{"compound": "aqueous half-reaction [Cu(HS)(H2O)4]⁺ + e⁻ ⇌ [Cu(HS)(H2O)] + 3 H2O", "system": "ligand, in any protonation state: sulfide", "method": "ωB97M-V/SMD//B3LYP-D4 with 12 explicit outer waters", "remark": "the method's mean absolute error on like measurements is 0.19 V", "E° vs SHE [V]": 0.39}
{"compound": "[Zn(HPO₄)(H₂O)₅] in water", "system": "octahedral, singlet, ligand bound by 1 phosphoryl O, protonated at phosphoryl O; ligand, in any protonation state: phosphate", "method": "B3LYP-D4/C-PCM with no outer waters", "oxygen–hydrogen bond length for the most positive hydrogen [Å]": 0.971, "ZPVE [kJ mol⁻¹]": 392.9, "Zn coordination number": 6}